DFT results

According to HSE06 on r2SCAN geometries, a Ga atom (bonded to 5 O; to 4 O without the defect; 3.44 Å from the defect) at interstitial H (charge +1; as a hydroxyl; nearest metals Ga at 2.4 Å, Ga at 2.4 Å, Ga at 2.6 Å, Zn at 2.7 Å and Zn at 3.1 Å) in amorphous Ga-Zn oxide (Ga:Zn = 5:1) (remark: such values missed their lab check; a learned potential made the glass) has a gallium-71 quadrupolar coupling C_Q of -5.7 MHz.
According to HSE06 on r2SCAN geometries, a Ga atom (bonded to 4 O; 3.35 Å from the defect) at interstitial H (charge -1; as H on metal; nearest metals Ga at 1.5 Å, Ga at 2.7 Å, Ga at 2.9 Å, In at 3.2 Å and Ga at 3.3 Å) in amorphous In-Ga mixed oxide with a molar In-to-Ga ratio of 1:5 (remark: such values missed their lab check; a learned potential made the glass; usually not the lowest form at this charge; includes a lasting rearrangement of the glass) has a gallium-71 quadrupolar coupling C_Q of 34.7 MHz.
At the HSE06 on r2SCAN geometries level, a Ga atom (bonded to 5 O; 3.67 Å from the defect) at an O vacancy (charge 0; the missing O was bonded to 2 Ga; nearest metals Ga at 1.4 Å, Ga at 1.6 Å, Ga at 2.7 Å, Ga at 3.6 Å and Ga at 3.6 Å) in amorphous Ga2O3 (remark: such values missed their lab check; a learned potential made the glass) shows a gallium-71 quadrupolar coupling C_Q of 14.1 MHz.